compound; symmetry; case; functional; remark; result; experiment
(GaxY1−x)2O3 (x = 0.75); No. 12; disordered solid solution; HSE06; The cell didn't keep the structure that is given, since its atoms lie 0.33 Å (rms) from their sites, so its values are those of a distorted form; calculated SOC-corrected band gap 4.19 eV; -
B0.75Ga0.25N; P63/mmc; random alloy; HSE06; The cell didn't keep the structure that is given, since its atoms moved up to 1.3 Å from their sites, so its values are those of a distorted form; calculated SOC-corrected band gap 4.23 eV; -
(GaxSb1−x)2O3 (x = 0.9375); No. 12; disordered solid solution; HSE06; -; calculated SOC-corrected band gap 2.23 eV; -
Zn0.1Cd0.9Te; P63mc; random alloy; HSE06; -; "calculated SOC-corrected band gap 1.40 eV; calculated bowing constant of the band gap 0.29 eV"; Zn0.1Cd0.9Te (alloy, F-43m): band gap = 1.58 eV (single crystal, 300 K, grown from zone-refined precursors)